Calculations on the (001) surface of beta-FeB [Pnma] (8.0 Å film) with PW91 yield an electronic DOS in a window of about ±0.2 eV centered on the Fermi energy of 0.693 states/eV per atom, an electron spin polarization in an energy window around EF of -39.23 % and a largest on-site spin moment of 1.910 μB.
With r2SCAN, we obtain for the (0 0 1) rock-salt titanium nitride surface (8.5 Å thick film) an electronic DOS in a window of about ±0.2 eV centered on the Fermi energy of 0.511 states/eV per atom.
Calculations on a 2D slab of ReMoS4 [C2/m] (2L) with rev-vdW-DF2 yield an electronic DOS in a window of about ±0.2 eV centered on the Fermi energy of 0.485 states/eV per atom.
With PBE, we obtain for a sheet of 2H-TaS2 [P63/mmc] (3 layers) an electronic DOS in a window of about ±0.2 eV centered on the Fermi energy of 0.741 states/eV per atom.
Calculations on Fe (iron) [Fm-3m] with PBE (remark: doubtful) yield an electronic DOS in a window of about ±0.2 eV centered on the Fermi energy of 1.606 states/eV per atom and a Fermi velocity averaged over the Fermi surface of 3.769 10⁵ m/s.
Calculations on the (1 1 0) fluorite-type CuAl2 surface [Fm-3m] (8.2 Å thick film) with PBE+D3 (remark: doubtful) yield an electronic DOS in a window of about ±0.2 eV centered on the Fermi energy of 0.532 states/eV per atom.
With r2SCAN, we obtain for a (100) slab of AlAu (thickness ≈ 13 Å, Sn substituted for the outermost Al) (remark: doubtful) an electronic DOS in a window of about ±0.2 eV centered on the Fermi energy of 0.341 states/eV per atom.
With PBEsol, we obtain for the (11-20) surface of CoAg [P-6m2] (6.7 Å film) an electronic DOS in a window of about ±0.2 eV centered on the Fermi energy of 1.172 states/eV per atom, an electron spin polarization in an energy window around EF of -70.86 % and a largest on-site spin moment of 1.751 μB.